Computed values

We ran r²SCAN on a neutral sulfur vacancy (Vac_{S}) (site 1 of 3) in VBa2S4 (space group P21/m) (calculated in a cell of 28 atoms) and found that its mean outward shift of the defect site's first shell of neighbours is 0.136 Å and its largest shift of a host atom is 0.295 Å. We ran vdW-DF-cx on Ag substituting for Cu in RuIrCuAl (space group P4mm) (1 in 8) (remark: doubtful: it includes the strain energy of another functional's geometry) and found that its substitution energy is 0.80 eV. When AlZr2Si2 (space group Immm) is calculated with r²SCAN, the computed band gap is 0.00 eV. We ran PET-OMat-S (machine-learned potential) on BiNb2Zr2Sb (space group Cmcm) and found that its formation energy is -0.34 eV/atom. When a slab cut parallel to the (110) plane of AlCuCoIr (thickness of about 8 Å, with substitution of the outermost Al by Ga) is calculated with HSE03 (remark: doubtful), the work function is 4.70 eV. When a neutral platinum vacancy (V_{Pt}) (site 2 of 3) in AlPt5 (space group P4/mmm) (calculated in a cell of 54 atoms) is calculated with PBEsol, the density of states within about 0.4 eV of the Fermi level is 0.977 states/eV per atom. When LaGa (space group Cmcm) is calculated with r2SCAN+SOC, the density of states within about 0.4 eV of the Fermi level is 0.552 states/eV per atom. When Cd2Cs2OSe2 (space group C2/m) is calculated with r²SCAN, the hole mass (harmonic mean over directions) is 0.750 m_e.